C11H21O2P (P-1) by r2SCAN+rVV10 → 11 component of the elastic stiffness tensor in Voigt notation 14.7 GPa, 12 component of the elastic stiffness tensor in Voigt notation 6.0 GPa, 13 component of the elastic stiffness tensor in Voigt notation 7.1 GPa, 22 component of the elastic stiffness tensor in Voigt notation 23.9 GPa, 23 component of the elastic stiffness tensor in Voigt notation 6.9 GPa, 33 component of the elastic stiffness tensor in Voigt notation 21.0 GPa
KAgZrTeSe2 (P21/m) by r2SCAN+rVV10 → colour parameter L* 65, CIE 1976 a* coordinate -1, CIELAB b* 1, colour coordinate C* (CIELAB) 1
Bi4 Ti7 (No. 12) by r²SCAN → 3d orbital population per Ti atom (occupied states) 3.0, mean energy of the filled titanium 3d states measured from the Fermi level -1.36 eV, 6s orbital population per Bi atom (occupied states) 1.7, mean energy of the filled bismuth 6s states measured from the Fermi level -11.60 eV, 6p orbital population per Bi atom (occupied states) 3.8, mean energy of the filled bismuth 6p states measured from the Fermi level -3.31 eV
Mn2 O6 Ra1 Sr1 (No. 194) by r2SCAN+U → magnitude of the spin contribution to the manganese magnetic moment in the presence of SOC 2.57 μ_B
La6 O1 P2 Se3 (No. 12) by HSE → calculated Eg 0.00 eV
ScRhAgAu (Pmmm) by r²SCAN → density of states at the Fermi level with spin-orbit coupling 0.13 per eV per atom
YPtCrO6 (P-31c) by HSE → calculated Eg 0.65 eV
RhPdPtSb (P4/nmm) by r²SCAN → volume-specific absorption cross-section σ_abs/V of a small sphere in H₂O (400–700 nm) 17 μm²/μm³, volume-specific absorption cross-section σ_abs/V of a small sphere in H₂O (700–1350 nm) 4.9 μm²/μm³